compound & space group & case & observed & functional & remark & result \\
\hline
orthorhombic barium dihydride & - & yttrium atom occupying a barium lattice site (Y_Ba), 1 out of 8 & - & r²SCAN & - & largest spin moment on one atom 0.042 μB \\
ZrO2 & P42/nmc & (100) surface, 7.2 Å film & ZrO2 (tetragonal, P42/nmc): smallest direct gap 5.87 eV (film, nanostructure, 5 nm layers in Al2O3 nanolaminate, Al2O3 absorption subtracted, optical transmission and reflection) & PBE & - & calculated smallest direct gap 3.583 eV \\
Ge4H & - & free-standing 2D crystal, H → F in the outermost H layer & - & PBE & - & ionization potential 6.96 eV \\
FeLa2ScO6 & R-3, rhombohedral & - & - & r2SCAN+rVV10 & not the ground state & hole mass (harmonic mean over directions) 1.095 m_e; largest spin moment on one atom 3.925 μB \\
hafnium titanate (HfTiO4) & C2/m, monoclinic & (100) slab, 15.0 Å slab & - & PW91 & doubtful: it includes the strain energy of another functional's geometry & surface energy 1.10 J/m² \\
ThCr2Si2-type Co2BaAs2 & - & - & - & LDA & - & density of states within about 0.4 eV of the Fermi level 0.895 states/eV per atom; spin polarisation near the Fermi level 6.82 %; largest spin moment on one atom 0.253 μB \\
cadmium(II) chloride (CdCl2) & - & free-standing 2D crystal & - & PBEsol & - & electron affinity 3.94 eV \\
Li4SSe & R-3m & N substituting for S, 1 in 4 & - & PBE & - & lattice constant a 4.081 Å; lattice constant c 19.82 Å; mean distance from the doped site to its 8 nearest neighbours 2.284 Å; change in volume per atom -5.024 % \\
Zn2STe & P3m1 & neutral H interstitial, 36-atom cell, from the pure elements & - & PET-OMat-S (machine-learned potential) & doubtful & formation energy 1.31 eV \\
tungsten digermanide (WGe2) & I4/mmm, tetragonal & (001) slab, 8.2 Å slab & - & PBEsol & - & mean distance to the nearest neighbour 2.668 Å; distance between the film's outermost nuclei 6.842 Å; shortest distance between two atoms 2.655 Å \\
AlGaSe3 & Cc, monoclinic & (010) slab, 10.3 Å slab & - & HSE06@PBE & - & electron affinity 3.98 eV \\
Al4ZnCu & I422, tetragonal & (100) slab, 9.3 Å slab & - & AM05 & - & density of states within about 0.2 eV of the Fermi level 0.386 states/eV per atom \\
Al2InScN4 & P3m1, trigonal & neutral nitrogen vacancy (V_N) (next to 3 Al and 1 Sc), 32-atom simulation cell, with respect to the elemental phases & - & PBE & - & formation energy 4.27 eV \\
WTa & - & (010)-cut slab, around 12 Å thick, {110} surface in the parent cubic setting, substitutional Ti on the outermost Ta sites & - & PBE & - & work function 4.57 eV \\
ruthenium monoarsenide (RuAs) & Pnma, orthorhombic & - & - & LDA & - & density of states within about 0.2 eV of the Fermi level 0.746 states/eV per atom \\
Hg2Cs & Fd-3m, cubic & barium atom occupying a cesium lattice site (Ba_Cs), 1 out of 8 & - & MS2 & doubtful: it includes the strain energy of another functional's geometry & substitution energy -0.69 eV \\